DFT results

formula  space group  theory  calculated lowest direct bandgap [eV]  hole conductivity effective mass (directional harmonic mean) [m_e]
PtPbF6  R-3  DFT-HSE06  4.562  2.882